Computed values

In4NbMg2 [No. 139]; r2SCAN meta-GGA; Nb quadrupolar coupling constant CQ (absolute value): 13.5 MHz; max. NQR freq. (Nb): 2.25 MHz; main component Vzz of the EFG tensor at In: -14.6 ×10²¹ V/m²; In quadrupolar asymmetry parameter ηQ: 0.62; In quadrupolar coupling constant CQ (absolute value): 273 MHz; max. NQR freq. (In): 44.1 MHz
Ba2Ca2Cu3HgO8 [P4/mmm]; r2SCAN+U; Ca quadrupolar coupling constant CQ (absolute value): 1.05 MHz; max. NQR freq. (Ca): 0.225 MHz
MoSrAsO6 [No. 149]; r2SCAN+U; Mo quadrupolar coupling constant CQ (absolute value): 6.87 MHz; max. NQR freq. (Mo): 2.06 MHz; main component Vzz of the EFG tensor at As: 0.30 ×10²¹ V/m²; As quadrupolar asymmetry parameter ηQ: 0.48; As quadrupolar coupling constant CQ (absolute value): 2.22 MHz; max. NQR freq. (As): 1.15 MHz
NbLi4KO5 [No. 2]; r2SCAN meta-GGA; Nb quadrupolar coupling constant CQ (absolute value): 104 MHz; max. NQR freq. (Nb): 17.1 MHz
CaScIn2 [P4/mmm]; r2SCAN meta-GGA; Sc quadrupolar coupling constant CQ (absolute value): 8.98 MHz; max. NQR freq. (Sc): 1.92 MHz; main component Vzz of the EFG tensor at In: -0.67 ×10²¹ V/m²; In quadrupolar asymmetry parameter ηQ: 0.00; In quadrupolar coupling constant CQ (absolute value): 12.4 MHz; max. NQR freq. (In): 2.07 MHz
Ca2Mg [I4/mmm]; r2SCAN meta-GGA; Mg quadrupolar coupling constant CQ (absolute value): 0.441 MHz; max. NQR freq. (Mg): 0.132 MHz
InCu2Dy2 [No. 127]; r2SCAN meta-GGA; In quadrupolar coupling constant CQ (absolute value): 185 MHz; max. NQR freq. (In): 30.8 MHz
TcCsO4 [No. 62]; r2SCAN meta-GGA; Tc quadrupolar coupling constant CQ (absolute value): 0.618 MHz; max. NQR freq. (Tc): 0.102 MHz
Au2CuGeSe4 [No. 82]; r2SCAN meta-GGA; Ge quadrupolar coupling constant CQ (absolute value): 1.27 MHz; max. NQR freq. (Ge): 0.212 MHz; main component Vzz of the EFG tensor at Se: 24.0 ×10²¹ V/m²; Se quadrupolar asymmetry parameter ηQ: 0.29
GaCu2Ba [No. 59]; r2SCAN meta-GGA; Cu quadrupolar coupling constant CQ (absolute value): 33.4 MHz; max. NQR freq. (Cu): 16.8 MHz; main component Vzz of the EFG tensor at Ga: 3.45 ×10²¹ V/m²; Ga quadrupolar asymmetry parameter ηQ: 0.78; Ga quadrupolar coupling constant CQ (absolute value): 14.2 MHz; max. NQR freq. (Ga): 7.81 MHz
Co3Ti2Zr [No. 123]; r2SCAN meta-GGA; Ti quadrupolar coupling constant CQ (absolute value): 3.21 MHz; max. NQR freq. (Ti): 0.687 MHz
La2MoO6 [I41/acd]; r2SCAN meta-GGA; Mo quadrupolar coupling constant CQ (absolute value): 5.47 MHz; max. NQR freq. (Mo): 1.64 MHz
Cu15Pd2La2 [No. 166]; r2SCAN meta-GGA; Pd quadrupolar coupling constant CQ (absolute value): 131 MHz; max. NQR freq. (Pd): 39.2 MHz
NbNi6Zn [P4/mmm]; r2SCAN meta-GGA; Zn quadrupolar coupling constant CQ (absolute value): 1.30 MHz; max. NQR freq. (Zn): 0.389 MHz
C30H24Cl2N8O2 [P-1]; r2SCAN+rVV10; Cl quadrupolar coupling constant CQ (absolute value): 68.5 MHz; max. NQR freq. (Cl): 34.3 MHz
Al2ZnNi2 [No. 127]; r2SCAN meta-GGA; Zn quadrupolar coupling constant CQ (absolute value): 25.1 MHz; max. NQR freq. (Zn): 7.53 MHz; main component Vzz of the EFG tensor at Al: 2.11 ×10²¹ V/m²; Al quadrupolar asymmetry parameter ηQ: 0.60; Al quadrupolar coupling constant CQ (absolute value): 7.49 MHz; max. NQR freq. (Al): 2.12 MHz
Cu2CeLaO2Se2 [No. 99]; r2SCAN meta-GGA; Cu quadrupolar coupling constant CQ (absolute value): 1.65 MHz; max. NQR freq. (Cu): 0.828 MHz; main component Vzz of the EFG tensor at O: 0.71 ×10²¹ V/m²; O quadrupolar asymmetry parameter ηQ: 0.24; O quadrupolar coupling constant CQ (absolute value): 0.440 MHz; max. NQR freq. (O): 0.131 MHz
AuNi2Sr2 [No. 71]; r2SCAN meta-GGA; Ni quadrupolar coupling constant CQ (absolute value): 11.4 MHz; max. NQR freq. (Ni): 5.72 MHz
SnInMg [No. 107]; r2SCAN meta-GGA; In quadrupolar coupling constant CQ (absolute value): 11.7 MHz; max. NQR freq. (In): 1.95 MHz; main component Vzz of the EFG tensor at Sn: -4.98 ×10²¹ V/m²; Sn quadrupolar asymmetry parameter ηQ: 0.00
AuBiAs [P3m1]; r2SCAN meta-GGA; As quadrupolar coupling constant CQ (absolute value): 19.6 MHz; max. NQR freq. (As): 9.82 MHz
AlPtTi [No. 194]; r2SCAN meta-GGA; Al quadrupolar coupling constant CQ (absolute value): 10.9 MHz; max. NQR freq. (Al): 3.26 MHz
K2SrMnCl6 [P21/c]; r2SCAN+U+rVV10; Sr quadrupolar coupling constant CQ (absolute value): 4.25 MHz; max. NQR freq. (Sr): 0.671 MHz; main component Vzz of the EFG tensor at Mn: 0.60 ×10²¹ V/m²; Mn quadrupolar asymmetry parameter ηQ: 0.31; Mn quadrupolar coupling constant CQ (absolute value): 4.75 MHz; max. NQR freq. (Mn): 1.40 MHz
Ni2La2Ca [No. 127]; r2SCAN meta-GGA; La quadrupolar coupling constant CQ (absolute value): 37.6 MHz; max. NQR freq. (La): 8.04 MHz; main component Vzz of the EFG tensor at Ni: -3.50 ×10²¹ V/m²; Ni quadrupolar asymmetry parameter ηQ: 0.23; Ni quadrupolar coupling constant CQ (absolute value): 13.7 MHz; max. NQR freq. (Ni): 6.92 MHz
GaCuTiGe [No. 129]; r2SCAN meta-GGA; Cu quadrupolar coupling constant CQ (absolute value): 1.53 MHz; max. NQR freq. (Cu): 0.766 MHz; main component Vzz of the EFG tensor at Ga: -0.98 ×10²¹ V/m²; Ga quadrupolar asymmetry parameter ηQ: 0.00; Ga quadrupolar coupling constant CQ (absolute value): 4.05 MHz; max. NQR freq. (Ga): 2.03 MHz
Pt2Nb3Ti3 [No. 155]; r2SCAN meta-GGA; Nb quadrupolar coupling constant CQ (absolute value): 94.4 MHz; max. NQR freq. (Nb): 15.7 MHz
SrCu(OH)4·H2O [No. 13]; r2SCAN+U; Cu quadrupolar coupling constant CQ (absolute value): 35.3 MHz; max. NQR freq. (Cu): 17.8 MHz
Be2CuBaF8 [No. 12]; r2SCAN+U; Cu quadrupolar coupling constant CQ (absolute value): 146 MHz; max. NQR freq. (Cu): 73.3 MHz; main component Vzz of the EFG tensor at Be: 0.04 ×10²¹ V/m²; Be quadrupolar asymmetry parameter ηQ: 0.19; Be quadrupolar coupling constant CQ (absolute value): 0.052 MHz; max. NQR freq. (Be): 0.026 MHz
UCe2Li6N6 [No. 162]; r2SCAN meta-GGA; N quadrupolar coupling constant CQ (absolute value): 0.361 MHz; max. NQR freq. (N): 0.328 MHz
TiSb(PO4)3 [R3c]; r2SCAN meta-GGA; Sb quadrupolar coupling constant CQ (absolute value): 10.3 MHz; max. NQR freq. (Sb): 3.09 MHz; main component Vzz of the EFG tensor at P: -2.45 ×10²¹ V/m²; P quadrupolar asymmetry parameter ηQ: 0.55
RhNa2RbH6 [No. 164]; r2SCAN meta-GGA; H quadrupolar coupling constant CQ (absolute value): 0.071 MHz; max. NQR freq. (H): 0.056 MHz
Pd2NiS2 [No. 72]; r2SCAN meta-GGA; S quadrupolar coupling constant CQ (absolute value): 5.07 MHz; max. NQR freq. (S): 2.53 MHz
LaCaTe2 [No. 123]; r2SCAN+rVV10; La quadrupolar coupling constant CQ (absolute value): 6.51 MHz; max. NQR freq. (La): 1.39 MHz